Simulation summary

With LDA, we obtain for a (001)-oriented surface of ZrAs2 (zirconium arsenide) [Pnma] (film thickness 18.2 Å) (remark: doubtful: it includes the strain energy of another functional's geometry) a surface energy of 1.50 J/m2.
Calculations on ordered Al0.5In0.5GaO3 [R3] with MACE-MPA-0 (machine-learned potential) yield a volume of 10.3 Å³/atom.